At the WC level, Fe4CoPt2Ni in Amm2 (remark: doubtful: it includes the strain energy of another functional's geometry) shows a formation enthalpy of -0.10 eV per atom.

According to DFT-PBE, a (001)-oriented B1 scandium nitride surface (11.2 Å film) (remark: doubtful: it includes the strain energy of another functional's geometry) has a surface energy γ of 1.16 J m⁻².

According to r²SCAN+rVV10, scandium replacing tungsten in ordered W0.25Mo0.75Se0.5Te1.5 in P3m1 (1 in 4) (remark: doubtful: it includes the strain energy of another functional's geometry) has a ΔE_sub of -1.50 eV.

According to AM05, yttrium replacing thorium (14-fold site) in Th3Al2 in P4/mbm (1 in 18) (remark: doubtful: it includes the strain energy of another functional's geometry) has a ΔE_sub of 0.26 eV.

According to DFT-PBE, a (110)-oriented FeCu3 surface in P4/mmm (3.6 Å film) has a total magnetic moment per atom of 0.77 μ_B/atom.

At the DFT-PBEsol level, a (100)-oriented ordered Cd0.2Zn0.8Te surface in I-4m2 (8.9 Å film) (remark: doubtful: it includes the strain energy of another functional's geometry) shows a surface energy γ of 0.31 J m⁻².

According to rev-vdW-DF2, a (10-10)-oriented α-tantalum hemicarbide surface in P-3m1 (5.4 Å film) (remark: doubtful: it includes the strain energy of another functional's geometry) has a surface energy γ of 3.92 J m⁻².

At the MACE-MPA-0 (machine-learned potential) level, Cd3HgTe4 in P-43m shows a formation enthalpy of -0.42 eV per atom.

At the DFT-HSE06 level, a two-dimensional (2D) nanosheet of TeCrO6 in Pm (1 layer) (remark: doubtful) shows a CBM depth below vacuum of 6.50 eV.

At the r²SCAN+rVV10 level, ordered In0.5Ga0.5S0.5Se0.5 in R3m shows a hole effective mass mh* harmonically averaged over directions of 0.287 m_0.

According to DFT (LDA), Cd2MgZnS3Te in Pm has a calculated largest gap near EF of 0.872 eV and a calculated energy gap between occupied and unoccupied states of 0.872 eV.

According to DFT-PBE, a thin (001)-oriented layer of titanium dioxide (TiO2) (about 9 Å thick, with Se for the outermost O) has a mean nearest-neighbor separation of 1.973 angstrom, a thickness between the outermost atoms of 9.732 angstrom and a shortest interatomic distance between a substituted site and the remainder of the film of 2.329 angstrom.